First-principles data

V2TiS5Te (space group P3m1) by r²SCAN+rVV10 => ΔH<sub>f</sub> -1.1 eV/atom
YGaSi<sub>2</sub>O<sub>7</sub> (space group C2) by PBEsol => ΔH<sub>f</sub> -2.9 eV/atom
Mg2V4CN (space group P-3m1) by PBEsol => ΔH<sub>f</sub> -0.5 eV/atom
HfNi<sub>2</sub>Si<sub>2</sub> (space group I4/mmm) by LDA => ΔH<sub>f</sub> -0.8 eV/atom
Mg<sub>5</sub>O<sub>2</sub>Te<sub>3</sub> (space group I-4m2) by rMS-RPBEl => ΔH<sub>f</sub> -1.3 eV/atom
CaLi<sub>2</sub>S<sub>2</sub> (space group P-3m1) by mBEEF (remark: doubtful: it includes the strain energy of another functional's geometry) => ΔH<sub>f</sub> -1.9 eV/atom
CdSnTeO<sub>6</sub> (space group P312) by SevenNet-l3i5 (machine-learned potential) => ΔH<sub>f</sub> -1.3 eV/atom
Fe<sub>2</sub>RuCd<sub>3</sub> (space group P4/mmm) by SevenNet-l3i5 (machine-learned potential) (remark: doubtful: it relaxed to a cell whose proportions differ from the given one's by over 8%) => ΔH<sub>f</sub> 0.5 eV/atom